HSE06 hybrid DFT predicts that the (001) surface plane of argutite (germanium dioxide) (7.2 Å thick film) has an electron affinity of 6.05 eV.